compound; system; functional; remark; C-H separation at the saddle point for the dissociating bond [angstrom]; magnitude of the imaginary vibrational wavenumber at the saddle point, slab kept rigid [cm^-1]; Bader charge on the adsorbate in the transition state (net) [e]; E_ZPE(TS) − E_ZPE(IS) [eV]
HCOOH(ads) → COOH(ads) + H(ads) on Mo(110) at a CO precoverage of 7.1 nm⁻²; 1.12 nm² of surface per periodic cell; rev-vdW-DF2; the barrier may be too high, as the path starts above the reactants' lowest state; 1.31; 129; -0.74; -0.12
the reaction HCN* → CN* + H* on Al-terminated D023-ZrAl3(110); -; rev-vdW-DF2; -; 1.97; 671; -2.70; -0.15
reaction Ir(acac)(CO)2* → Ir(CH3C(O)CC(CH3)O)(CO)2* + H* on Ir(211) precovered with 5.5 H per nm²; 1.82 nm² cell, acac: acetylacetonate; rev-vdW-DF2; the barrier may be far too high, as the path may not begin at the reactant's lowest pose; 1.56; 761; -0.14; -0.16
elementary step Rh(acac)(CO)2* → Rh(CH3C(O)CHC(CH2)O)(CO)2* + H* on C2H5-precovered Rh(111) (5.1 C2H5/nm²); 1.57 nm² cell, acac: acetylacetonate; rev-vdW-DF2; the barrier may be too high, as the path starts above the reactants' lowest state; 1.53; 893; -0.71; -0.16
surface dissociation step CH3CCH* + * → CH3CC* + H* on Co/Si-terminated CoSi2(110); -; rev-vdW-DF2; -; 1.59; 1269; -1.52; -0.21
reaction Ru(dmbd)(CO)3* → Ru(CH3C(CH2)C(CH2)CH2)(CO)3* + H* on Al-terminated RuAl(100) precovered with 4.3 C2H5 per nm²; 1.61 nm² cell, dmbd: 2,3-dimethylbutadiene; rev-vdW-DF2; -; 1.66; 749; -1.53; -0.22
the reaction CH2* → CH* + H* on Si-terminated MnP-type RhSi(011) (axes b < a < c) precovered with 12.6 Si per nm²; 1.58 nm² cell; rev-vdW-DF2; the search may have missed a lower arrangement of the layer; 1.74; 749; -1.96; -0.17